First-principles data

boron nitride (BN) [F-43m], Mn interstitial (Mn_{i})
functional: DD-RSH-CAM
remark: a lower state may be missing; less sure for a partly filled d or f shell; this method missed its lab check
transition level ε(+2/+1) measured from the VBM: 1.55 eV
transition level ε(+2/+1) measured down from the CBM: 4.99 eV
transition level ε(+1/-1) measured from the VBM: 5.40 eV
transition level ε(+1/-1) measured down from the CBM: 1.14 eV

ordered AlSb0.125As0.875 [F-43m], Cl atom occupying an As lattice site (Cl_{As}), an ordered alloy, on the 24g site with 4 Al neighbours at a mean 2.47 Å
functional: r²SCAN with HSE06 band edges
transition level ε(+2/0) measured from the VBM: 0.94 eV
transition level ε(+2/0) measured down from the CBM: 0.71 eV